DFT results

Ca5YMg4 in Pmmm
functional: r2SCAN meta-GGA
largest spin moment within a sphere: 0.57 μB

Ba2PdCuAl4 in Amm2
functional: r2SCAN meta-GGA
elastic constant (C44): 22.0 GPa
elastic constant (C55): 21.6 GPa
elastic constant (C66): 51.0 GPa